With DFT-PBEsol, we obtain for AlGaP2 (space group R3m) a relative energy vs. the P-4m2 polymorph of -1.17 meV atom⁻¹.
Calculations on ZrHfO4 (space group P21/c) with DFT-r2SCAN yield a relative energy vs. the P-4m2 polymorph of 10.39 meV atom⁻¹.